HISS predicts that a neutral Ti vacancy (site 3 of 3) in Ti3S5Te (P3m1) (36-atom cell) has a density of states within about 0.4 eV of the Fermi energy of 0.136 states/eV per atom.
r2SCAN predicts that a Ni dopant on a Zn site in Ca1 Zn1 (R-3m) (substituted fraction x = 1/14) has a density of states within about 0.4 eV of the Fermi energy of 0.713 states/eV per atom.
HSE06+D3(BJ) gives Ga16 Ta1 Te15 (P3m1) a density of states within about 0.4 eV of the Fermi energy of 0.110 states/eV per atom.
PBEsol predicts that In5 Pd6 Sn3 (Cm) has a density of states within about 0.4 eV of the Fermi energy of 0.379 states/eV per atom and an alloy formation enthalpy from the C2/m parent compounds Pd3In4 and Pd3Sn4 of -13.44 meV per atom.
vdW-DF-C09 gives Ga6 Ni5 (Immm) a density of states within about 0.4 eV of the Fermi energy of 0.421 states/eV per atom.
SOGGA predicts that MgCu3O4 (Cmmm) has a density of states within about 0.4 eV of the Fermi energy of 0.475 states/eV per atom, a spin polarization around the Fermi energy of -12.42 % and a highest spin moment of any atom of 0.588 μ_B.
TASK gives Nb1 Re1 Se8 Sn2 (Cm) a density of states within about 0.4 eV of the Fermi energy of 0.383 states/eV per atom.
MVS predicts that Au2 Co1 Mg3 (P4/mmm) (remark: doubtful: the average over energy may be far from the value at the Fermi level itself, and can even change the other way) has a density of states within about 0.4 eV of the Fermi energy of 0.665 states/eV per atom.
MS2 gives Al11 Cu5 (P4mm) a density of states within about 0.4 eV of the Fermi energy of 0.331 states/eV per atom.
PBEsol predicts that Ti2Pd3 (C2/m) has a density of states within about 0.4 eV of the Fermi energy of 0.920 states/eV per atom.
N12 predicts that a Mg dopant on an Ag site in Ag1 In2 Nb1 (P4/mmm) (substituted fraction x = 1/8) has a density of states within about 0.4 eV of the Fermi energy of 0.473 states/eV per atom.
HSE06 predicts that an Ag dopant on an Au site in Au1 La2 (Pnma) (substituted fraction x = 1/8) has a density of states within about 0.4 eV of the Fermi energy of 0.748 states/eV per atom.